Within HSE06, InAuMg [F$\bar{4}$3m, no. 216] is found to have a B$_{0}$ of 69 GPa.
AuLaSi$_{2}$ [R$\bar{3}$m, no. 166] was studied in PBEsol, where its B$_{0}$ equals 102 GPa.
Within r2SCAN, Au$_{3}$AgPd$_{6}$Sb$_{2}$ [Cm, no. 8] (remark: doubtful: it relaxed to a cell whose proportions differ from the given one's by over 8%) is found to have a B$_{0}$ of 139 GPa.
ZnCaOSe [P6$_{3}$mc, no. 186] was studied in PBEsol+D3, where its B$_{0}$ equals 73 GPa.
Within LDA, NbNiCuAl [F-43m] is found to have a B$_{0}$ of 198 GPa.
Within PBEsol, AgPdP [F-43m] is found to have a B$_{0}$ of 138 GPa.
Within AM05, Rh$_{3}$W [Pm$\bar{3}$m, no. 221] is found to have a B$_{0}$ of 331 GPa.
GaIn$_{2}$NAs$_{2}$ [P3m1, no. 156] was studied in SevenNet-l3i5 (machine-learned potential), where its B$_{0}$ equals 54 GPa.
Within GFN1-xTB (tight binding), In$_{6}$P$_{5}$As [P$\bar{4}$m2, no. 115] is found to have a B$_{0}$ of 65 GPa.
SnGeSi$_{4}$ [I$\bar{4}$m2, no. 119] was studied in PBEsol, where its B$_{0}$ equals 78 GPa.
Within PET-OMAD-S (machine-learned potential), Cd$_{4}$SSe$_{3}$ [P$\bar{4}$m2, no. 115] is found to have a B$_{0}$ of 53 GPa.
Within LDA, Ba2SnS3 [P-3m1] is found to have a B$_{0}$ of 55 GPa.
Within PBEsol, Ti$_{4}$RuBe$_{3}$ [Im$\bar{3}$m, no. 229] is found to have a B$_{0}$ of 154 GPa.
Mg$_{5}$HgS$_{4}$Te$_{2}$ [R3, no. 146] was studied in PBEsol, where its B$_{0}$ equals 46 GPa.
SnCdBa [Imm2, no. 44] was studied in PET-OMat-S (machine-learned potential), where its B$_{0}$ equals 29 GPa.
RbCsH$_{2}$Se$_{2}$ [Pm, no. 6] was studied in MACE-MPA-0 (machine-learned potential) (remark: doubtful: it relaxed to a cell whose proportions differ from the given one's by over 8%), where its B$_{0}$ equals 12 GPa.
YAcRb$_{2}$S$_{4}$ [P2/m, no. 10] was studied in SevenNet-l3i5 (machine-learned potential), where its B$_{0}$ equals 34 GPa.
Within rigid-ion Morse (force field), MgCa$_{2}$SrO$_{4}$ [Cmmm, no. 65] is found to have a B$_{0}$ of 113 GPa.
Mg4Co [I4/m] was studied in SevenNet-l3i5 (machine-learned potential), where its B$_{0}$ equals 41 GPa.
Within rVV10, PtTi$_{2}$S$_{3}$Se$_{3}$ [P3m1, no. 156] is found to have a B$_{0}$ of 41 GPa.
Within PBEsol, MgBeSe$_{2}$ [I$\bar{4}$2d, no. 122] is found to have a B$_{0}$ of 61 GPa.
Within rVV10, HfTaSe2Te2 [P-3m1] is found to have a B$_{0}$ of 36 GPa.
MgCaS$_{2}$ [R$\bar{3}$m, no. 166] was studied in PET-OMAD-S (machine-learned potential), where its B$_{0}$ equals 68 GPa.
Within PET-OMat-S (machine-learned potential), Au$_{3}$AgBa$_{4}$As$_{2}$P$_{2}$ [Imm2, no. 44] is found to have a B$_{0}$ of 54 GPa.